DFT results

formula  space group  case  functional  remark  result
reaction cyclo[CH(SiH2)CHCHCHCH]* → cyclo[CH(SiH)CHCHCHCH]* + H* on Si-terminated C49-TiSi2(021) (axes a < c < b)  -  -  optB88-vdW//rev-vdW-DF2  not checked against measurements  reaction energy relative to isolated adsorbed species, without coadsorbate interactions -0.51 eV
the gas-phase reaction InEt2(hmds) → InEt2 + hmds  -  hmds: bis(trimethylsilyl)amido  r2SCAN-D4//PBE0-D3(BJ)  not checked against measurements  BDE at 298 K 326.6 kJ/mol
amorphous In-Ga-Zn-O (In:Ga:Zn = 2:2:1)  -  O atom (bonded to 2 Ga and 1 Zn; to 1 In, 2 Ga and 1 Zn without the defect; 2.79 Å from the defect) at interstitial H (charge -1; as a hydroxyl; nearest metals In at 2.5 Å, Zn at 2.5 Å, In at 2.9 Å, Zn at 3.0 Å and In at 3.2 Å)  DFT-r2SCAN  such values missed their lab check; a learned potential made the glass; metals trap two of the electrons, and in HSE06 such forms are almost never as stable as charge +1; includes a lasting rearrangement of the glass  C_Q (e²qQ/h) of ¹⁷O 3.73 MHz; quadrupolar asymmetry parameter η$_{Q}$ 0.47
single Sb atom on free-standing monolayer 1H-MoS$_{2}$ with a V_MoS3 vacancy complex (one Mo and three neighbouring S, cut from the upper face)  -  where it lands from below  r2SCAN+rVV10  this method missed its lab check  h above the central plane of the sheet -2.14 Å
gas-phase dissociative electron attachment e⁻ + MgEt(NH2) → MgEt⁻ + NH2  -  -  B2GP-PLYP-D3(BJ)//ωB97X-D3(BJ)  not checked against measurements  minimum energy thermochemically required for the reaction at 0 K 2.75 eV
O interstitial near the amorphous HfO$_{2}$/amorphous InGaZn$_{4}$O$_{7}$ interface  -  7.1 Å into the amorphous InGaZn4O7 from interface 1, bonded to 1 In + 1 O + 1 Zn at charge 0, bonded to 1 Ga + 1 In + 1 Zn at charge -2, Fermi level at the VBM of amorphous InGaZn4O7, against O2 molecules  DFT-HSE06  one site in one model; not checked against measurements  formation energy, charge state 0 0.82 eV
nitrogen incorporated in place of oxygen in the amorphous In$_{2}$O$_{3}$ network  -  at an O site originally bonded to In at 2.06 Å, In at 2.08 Å, In at 2.19 Å, In at 2.24 Å  DD-PBE0  a learned potential made the glass; not checked against measurements, and a related check on crystals missed; a single hole may be bound too weakly; one site in one model  donor ionization energy (+1/0) 0.61 eV; (0/-1) acceptor level below the conduction band 0.99 eV; (+1/0) donor level above the valence band 2.11 eV; acceptor ionization energy (0/-1) 1.73 eV
near-interface O vacancy in SiO$_{2}$/Si$_{3}$N$_{4}$  -  4.1 Å into the amorphous SiO2 from interface 2, at a site bonded to 2 Si  HISS  one site in one model; not converged with the cell's size; the same calculation in HSE06 missed its lab check  spacing of the (q/q−1) and (q+1/q) charge transition levels, U_eff = ε(q/q−1) − ε(q+1/q), at q = +1 0.81 eV; spacing of the (q/q−1) and (q+1/q) charge transition levels, U_eff = ε(q/q−1) − ε(q+1/q), at q = 0 -0.43 eV
the gas-phase reaction HfI4 + B(OH)(OSiH3)2 → Hf(OB(OSiH3)2)I3 + HI  -  second reactant: a molecular model of boron's hydroxyl; surface modeled: silica  transition-state theory with Eckart tunneling on PBE0-D3(BJ)//ωB97X-D3(BJ)  not checked against measurements; another of the model's groups binds in the highest saddle, which may lie too low  log10 of the high-pressure-limit rate constant (cm³ molecule⁻¹ s⁻¹) at 100 °C -16.7; log10 of the high-pressure-limit rate constant (cm³ molecule⁻¹ s⁻¹) at 200 °C -16.5; log10 of the high-pressure-limit rate constant (cm³ molecule⁻¹ s⁻¹) at 300 °C -16.3; log10 of the high-pressure-limit rate constant (cm³ molecule⁻¹ s⁻¹) at 400 °C -16.2
amorphous organosilicate dielectric (SiCOH) averaging 0.67 methyl groups per silicon atom (simulated as Si$_{27}$C$_{18}$O$_{45}$H$_{54}$)  -  reaction Si-O + H2 → Si-H + H-O of one molecule with one Si-O bond, at one 1.64 Å bond picked as typical, with the attacked Si bonded to 3 O and 1 C, and the leaving O to 2 Si at an angle of 138° to the bond  PBE0-D3(BJ) on r2SCAN+rVV10 geometries  the glass is a bond-switching model  calculated zone-centre energy gap of the cell prior to the molecule's arrival 7.97 eV; calculated cell bandgap at the Γ point with the molecule adjacent, prior to reaction 8.02 eV; calculated E$_{g}$ (Γ point, TS) 6.71 eV; calculated Γ-point band gap of the product supercell 8.03 eV
a-Ga-Zn-O (cation ratio Ga:Zn = 2:1)  -  O atom (bonded to 3 Ga and 1 Zn; 2.94 Å from the defect) at an O vacancy holding one H (charge +1; as H on metal; the missing O was bonded to 2 Ga and 2 Zn; nearest metals Ga at 1.8 Å, Zn at 2.1 Å, Ga at 2.4 Å, Zn at 2.6 Å and Ga at 3.4 Å)  DFT-r2SCAN  not checked against measurements; a learned potential made the glass; without the cell's charged background, about 0.2 eV higher per unit of positive charge; with the core hole its sign may differ  initial-state O 1s core-level binding energy shift relative to the O average in the defect-free film 0.00 eV; initial-state O 1s core-level binding energy shift relative to the same atom in the defect-free structure -0.07 eV
InGaZnO$_{4}$ (R3m) containing 1.4×10²¹ cm⁻³ of Hf_In defects (11.1% of In sites)  -  crystal with Ga and Zn in separate layers, periodic array of neutral dopants, at the undoped r2SCAN lattice, site symmetry m, no spin-orbit coupling  DFT-r2SCAN  not checked against measurements; another form is close in energy, and other methods may prefer it  electron–dopant scattering potential (rms matrix element × cell volume) for states 0.73 Å⁻¹ apart and 1.51 eV from the band edge 37 eV Å³
gas-phase dissociative ionization e⁻ + BMe2(iPr) → BMe(iPr) + CH3⁺ + 2 e⁻  -  -  B2GP-PLYP-D3(BJ)//ωB97X-D3(BJ)  not checked against measurements  minimum energy thermochemically required for the reaction at 0 K 14.10 eV
magnesium monoxide (MgO)  Fm$\bar{3}$m  S$_{\mathrm{O}}$, neutral, 1e20 defects/cm³, 300 K, relaxation-time approximation  r2SCAN + T-matrix and Boltzmann transport  this method missed its lab check  frequency below which phonons carry 50% of the heat 5.5 THz; MFP below which phonons contribute 50% of the lattice thermal conductivity 40 nm
gas-phase oxidative addition Rh(acac) + N2H4 → Rh(acac)(NH2)2  -  acac: acetylacetonate  ωB97X-D3(BJ)  a ground state's spin is unsure  triplet-path activation entropy from the free reactants (298 K, 1 bar) -162.4 J/(mol K); zero-point energy contribution to the activation enthalpy relative to the separated reactants on the triplet pathway -4.1 kJ/mol
atomic F adsorbed on bare tetragonal W2N(001), of the β-Mo2N type  -  coverage 0.68 per nm²  RPBE  the same calculation in r2SCAN+rVV10 missed its lab check; the clean slab may have lower forms; the surface is metastable, as it has a lower form; a bond of the surface opens  electronic adsorption energy ΔE$_{ads}$, exothermic negative -5.03 eV; adsorption energy E$_{ads}$, with ½ E(F$_{2}$) as the adsorbate reference -4.04 eV